Compound & Symmetry & Functional & Calculated Eg^dir [eV] \\
\hline
Cd5ZnSTe5 & P3m1, trigonal & HSE06 & 1.166 \\